Simulation summary

At the r2SCAN level, Ta<sub>2</sub>Co<sub>3</sub>Ni<sub>2</sub> (space group C2/m) shows an elastic stiffness C46 of 0.6 GPa.
At the r2SCAN level, La<sub>8</sub>Ga<sub>2</sub>Sn (space group C2/m) shows a lightness (L*) of 83, an a* value of 0.00, a colour coordinate b* of 0.00 and a C* value in CIELAB color space of 0.00.
At the r2SCAN level, MnAuZn<sub>2</sub> (space group I4/mmm) shows a Bader volume averaged over Mn sites of 12.3 Å3, a Bader volume averaged over Au sites of 21.4 Å3 and a Bader volume averaged over Zn sites of 13.0 Å3.
According to r²SCAN+rVV10, C<sub>6</sub>H<sub>4</sub>CdN<sub>6</sub>O<sub>8</sub>Pb<sub>2</sub> (space group C2/c) has an electron band mass of 2.70 m_e.
At the r2SCAN level, TiNi<sub>6</sub>Zn (space group P4/mmm) shows a PDOS(E<sub>F</sub>) of titanium 3d orbitals per eV per atom of Ti of 0.21, a PDOS(E<sub>F</sub>) of nickel 3d orbitals per eV per atom of Ni of 0.80 and a PDOS(E<sub>F</sub>) of zinc 3d orbitals per eV per atom of Zn of 0.011.
According to r²SCAN shifted to the HSE06 gap + SOC, AgBi2InSe5 (space group Cmc21) has a refractive index n<sub>a</sub> at 589 nm of 4.82, an index of refraction along b at a wavelength of 589 nm of 4.66 and a RI at 589 nm (along c) of 4.40.
At the r2SCAN level, LaRh2GaAs (space group P4/nmm) shows a PDOS(E<sub>F</sub>) of lanthanum 5d orbitals per eV per atom of La of 0.87, a PDOS(E<sub>F</sub>) of lanthanum 4f orbitals per eV per atom of La of 0.11, a PDOS(E<sub>F</sub>) of rhodium 4d orbitals per eV per atom of Rh of 0.80, a PDOS(E<sub>F</sub>) of gallium 4s orbitals per eV per atom of Ga of 0.046, a PDOS(E<sub>F</sub>) of gallium 4p orbitals per eV per atom of Ga of 0.74 and a PDOS(E<sub>F</sub>) of arsenic 4s orbitals per eV per atom of As of 0.029.
According to HSE06, C<sub>9</sub>H<sub>8</sub>N<sub>2</sub>O<sub>2</sub>S (space group P2<sub>1</sub>) has a calculated band gap of 4.53 eV.
At the r2SCAN level, La<sub>2</sub>MnPt<sub>4</sub>Ge<sub>3</sub> (space group P-4m2) shows a bare plasma frequency ω<sub>pl</sub> of 2.92 eV, a root-mean-square Fermi velocity of 3.96 ×10⁵ m/s, an electrical resistivity times electron MFP of 24.4 ×10⁻¹⁶ Ω m², a min. plasma freq. of 1.61 eV, a largest intraband plasma frequency of 3.39 eV and an electrical resistivity times electron mean free path (ρ·λ) for transport along the best axis of 18.9 ×10⁻¹⁶ Ω m².
At the r2SCAN level, BaAu6Sn2 (space group P4/mmm) shows a wavelength of the dip in reflectivity of 690 nm and a reflectance at the dip minimum of 55 %.
At the r2SCAN level, YGaIrO<sub>6</sub> (space group P-31c) shows an elastic stiffness C11 of 288 GPa, an elastic stiffness C12 of 142 GPa, an elastic stiffness C13 of 115 GPa, an elastic stiffness C33 of 188 GPa, an elastic stiffness C44 of 80.2 GPa and an elastic stiffness C15 of 22.1 GPa.
According to r2SCAN, Y2ScCBi (space group P4/mmm) has an interband imaginary permittivity ε″ at 3 eV of 9.7 and an interband imaginary permittivity ε″ at 5 eV of 7.6.